Calculated properties

PBEsol ΔSCF on HSE06 geometries run on orthorhombic Hf0.5Zr0.5O2(100) slab supported on non-crystalline SiO2, Si atom (bonded to 4 O at 1.57 to 1.65 Å; 3.5 Å from the defect's centre; 0.9 Å into the amorphous SiO2 from the interface) at an O vacancy with 2 Al in place of Hf and Zr beside it (charge 0; 1.1 Å into the orthorhombic Hf0.5Zr0.5O2 from the interface) in a stack (remark: atoms' shifts narrowly missed their lab check; one small model of the interface; the alloy is an ordered stand-in; the frozen core made Si's shifts 12% too large in test molecules) finished: core-level Si 2p binding-energy shift (relative to the same atom without the defect) = 0.27 eV, initial-state part of the Si 2p shift (relative to the same atom without the defect) = 0.15 eV, final-state (screening) part of the Si 2p shift (relative to the same atom without the defect) = 0.12 eV
HSE06 ΔSCF run on Si4O5N2 on Si(001), Si atom (bonded to 1 O at 1.68 Å and 3 Si at 2.33 to 2.44 Å; bonded to the added O; 0.9 Å into the Si from the interface) at a Si dangling bond (backed by three Si, a model of the Pb1 centre) with added O (charge +1; 0.5 Å into the Si from the interface) in a stack (remark: atoms' shifts narrowly missed their lab check; one small model of the interface; the frozen core made Si's shifts 12% too large in test molecules) finished: core-level Si 2p binding-energy shift (relative to the mean line inside the Si without the defect) = 1.50 eV
HSE06 ΔSCF run on (001)Si/HfO2 structure, Si atom (bonded to 1 O at 1.68 Å and 2 Si at 2.41 Å; 2.2 Å from the defect's centre; 0.2 Å into the Si from the interface) at an O vacancy with added 2 H (charge +2; 1.4 Å into the amorphous HfO2 from the interface) in a stack (remark: atoms' shifts narrowly missed their lab check; one small model of the interface; the passivant doesn't stay bonded at the defect; the frozen core made Si's shifts 12% too large in test molecules) finished: core-level Si 2p binding-energy shift (relative to the same atom without the defect) = -0.48 eV
HSE06 ΔSCF run on coherent epitaxial Si0.5Ge0.5 film on Si(001), Si atom (bonded to 1 H at 1.65 Å, 3 Si at 2.32 to 2.34 Å and 1 Ge at 2.58 Å; bonded to the added H; 6.6 Å into the Si0.5Ge0.5 from the interface) at interstitial H (charge -1; 7.5 Å into the Si0.5Ge0.5 from the interface) in a stack (remark: atoms' shifts narrowly missed their lab check; one small model of the interface; the frozen core made Si's shifts 12% too large in test molecules) finished: core-level Si 2p binding-energy shift (relative to the same atom without the defect) = -0.44 eV